{"formula": "Ga2Ni4ZrY", "sg": "P-6m2", "xc": "r²SCAN", "ε_2 at 3 eV excluding the intraband (Drude) term": 11, "ε_2 at 5 eV excluding the intraband (Drude) term": 8.9}
{"formula": "Ag3Y2GeTe6", "sg": "C2/m", "xc": "r2SCAN+rVV10", "V_zz(Y) [×10²¹ V/m²]": -1.10, "Y quadrupolar asymmetry parameter η_Q": 0.79, "V_zz(Ge) [×10²¹ V/m²]": 3.19, "Ge quadrupolar asymmetry parameter η_Q": 0.02, "unsigned quadrupole coupling constant (QCC) of Ge [MHz]": 15.1, "position of the highest-frequency peak in the germanium NQR spectrum [MHz]": 2.52}
{"formula": "CoY6Te2", "sg": "Amm2", "xc": "r2SCAN+rVV10", "logarithmic volume derivative of the magnetic moment": 1.53, "bulk modulus [GPa]": 59.5}
{"formula": "Sr2SnSe4", "sg": "Ama2", "xc": "r2SCAN+rVV10", "m_e* [m0]": 0.59}